Simulation summary

Q: What does RPA@r2SCAN give for niobium ruthenium nitride (NbRuN) in No. 129?
A: The ΔEf is -0.62 eV per atom.

Task: estimate the PET-OMat-S (machine-learned potential) result for thallium tungsten bromide (Tl2WBr6) in No. 225.
Answer: ΔEf -0.79 eV per atom

Q: What does MACE-MPA-0 (machine-learned potential) give for zirconium cadmium carbide (Zr3CdC) in No. 63?
A: The ΔEf is -0.48 eV per atom.

Task: estimate the rSCAN result for the Co-Sn-Ni compound CoSnNi6 in No. 123 (remark: doubtful: it includes the strain energy of another functional's geometry).
Answer: ΔEf -0.05 eV per atom

Q: What does MACE-MPA-0 (machine-learned potential) give for the Au-Ni-In-Sn compound AuNi2InSn4 in No. 164?
A: The ΔEf is -0.17 eV per atom.

Q: What does PET-MAD-S 1.6+D3(BJ) (machine-learned potential) give for KNaBeGeI6 in R3?
A: The ΔEf is -1.11 eV per atom.

Task: estimate the LDA result for the Li-Ga compound Li8Ga in No. 139.
Answer: ΔEf -0.11 eV per atom

Task: estimate the r2SCAN result for Rb3SiTe3 in No. 12.
Answer: ΔEf -0.99 eV per atom